fluorinated (001) surface of monoclinic HfO2 with a bridging F coverage of 7.6 nm⁻², F atom (in F5Mo; bonded to Mo, and to Hf of the surface) of reacted MoF6 (split into F5Mo (on Hf and O) and F (on Hf)), surface coverage 0.95 nm⁻²; r2SCAN on r2SCAN+rVV10 geometries (remark: one of several forms of this termination; the surface is metastable, as it has a lower form; other products may be lower); Bader charge of F (ground state): -0.68 e; Bader charge of F (with the core hole, counting its charge): 0.00 e; adsorbate's gain of Bader electrons with the core hole (which overstates the charge transfer): 0.20
clean Co(0001), F atom (in CF; bonded to C) of reacted CF2 (split into CF (on Co) and F (on Co)), surface coverage 1.19 nm⁻²; r2SCAN on r2SCAN+rVV10 geometries (remark: other products may be lower); Bader charge of F (ground state): -0.64 e; Bader charge of F (with the core hole, counting its charge): 0.01 e; adsorbate's gain of Bader electrons with the core hole (which overstates the charge transfer): 0.86
AlN(0001) surface with three F atoms per four surface Al atoms, surface F atom (bonded to H and Al; level with the adsorbate-free surface's top heavy atom) beside intact adsorbed HF, surface coverage 1.00 nm⁻²; r2SCAN on r2SCAN+rVV10 geometries (remark: the slab has an unscreened polarization field; partly dissociated, with a bond stretched by over 18%; a bond of the surface opens); Bader charge of F (ground state): -0.81 e; Bader charge of F (with the core hole, counting its charge): -0.01 e
clean Si0.5Ge0.5(100)-p(2×2) with buckled dimers, F atom (bonded to Si of the surface; F-surface Si 1.61 Å) of reacted ClF3 (split into Cl (on Ge) and 3 × F (on Si)), surface coverage 0.82 nm⁻²; r2SCAN on r2SCAN+rVV10 geometries (remark: one random arrangement of the alloy; other products may be lower); Bader charge of F (ground state): -0.86 e; Bader charge of F (with the core hole, counting its charge): -0.06 e; adsorbate's gain of Bader electrons with the core hole (which overstates the charge transfer): 0.16
hydroxylated (0001) slab of wurtzite ZnO (bridging OH: 5.6 nm⁻²), F atom (bonded to Zn of the surface) of reacted ClF3 (split into ClF2 (on O and Zn) and F (on Zn)), surface coverage 0.92 nm⁻²; r2SCAN on r2SCAN+rVV10 geometries (remark: the slab has an unscreened polarization field; other products may be lower); Bader charge of F (ground state): -0.79 e; Bader charge of F (with the core hole, counting its charge): -0.05 e; adsorbate's gain of Bader electrons with the core hole (which overstates the charge transfer): 0.25
alpha-CaF2, defect pair of the F vacancy and the F vacancy (V_F–V_F), charge 0, atom: F with 4 Ca at 2.33 to 2.41 Å, 2.6 Å from the defect; r2SCAN meta-GGA (remark: leaves out electrons in basins with no nucleus); Bader charge of F (ground state): -0.87 e; change in the Bader charge of F (from the perfect crystal): -0.02 e
rutile GeO2, defect pair of a substitutional Sb impurity at the Ge site and a substitutional F impurity at the O site (Sb_Ge–F_O), charge 0, atom: F with 2 Ge at 1.88 to 1.95 Å, 1 Sb at 2.35 Å and 3 O at 2.37 to 2.43 Å, part of the defect; r2SCAN meta-GGA; Bader charge of F (ground state): -0.80 e
clean Mo(110), F atom (bonded to Ti) of intact adsorbed TiF4, surface coverage 0.89 nm⁻²; r2SCAN on r2SCAN+rVV10 geometries; Bader charge of F (ground state): -0.64 e; Bader charge of F (with the core hole, counting its charge): 0.02 e; adsorbate's gain of Bader electrons with the core hole (which overstates the charge transfer): 0.69
Ru(0001) surface with a 1/4 ML p(2×2) oxygen adlayer in hcp hollow sites, F atom (in F5W; bonded to W; F-W 1.83 Å; one of 2 alike) of the adsorbed product of the step WF6 → WF5* + F*, surface coverage 0.99 nm⁻²; r2SCAN on r2SCAN+rVV10 geometries (remark: the product may have lower forms); Bader charge of F (ground state): -0.58 e; Bader charge of F (with the core hole, counting its charge): 0.04 e; adsorbate's gain of Bader electrons with the core hole (which overstates the charge transfer): 0.80; range of the initial-state F 1s shifts over the like atoms (highest less lowest): 0.06 eV
Ti2AlC (titanium aluminum carbide) in No. 194, interstitial F (F_i) diffusion, at the highest saddle for 3D diffusion, F coordinated by 6 Ti, host C displaced off lattice sites; r2SCAN meta-GGA; Bader charge of F: -0.89 e; Bader volume of F: 9.3 Å³
wurtzite GaN in No. 186, defect pair of F in an interstitial position and a substitutional In impurity at the Ga site (F_i–In_Ga), charge -1, atom: F with 5 Ga at 2.00 to 2.59 Å, 6 N at 2.32 to 2.46 Å and 1 In at 2.48 Å, part of the defect; r2SCAN meta-GGA; Bader charge of F (ground state): -0.85 e
TiN(111) with NH adsorbed at 100% of the lattice positions that the next N atoms would occupy, F atom (in F4S, which has no bond to the surface; bonded to S; one of 2 alike) of reacted SF6 (split into F4S (with no bond to the surface) and 2 × F (on Ti)), surface coverage 1.08 nm⁻²; r2SCAN on r2SCAN+rVV10 geometries (remark: an idealized termination; other products may be lower; a charge-transfer final state, so the main line may lie higher); Bader charge of F (with the core hole, counting its charge): 0.00 e; adsorbate's gain of Bader electrons with the core hole (which overstates the charge transfer): 0.83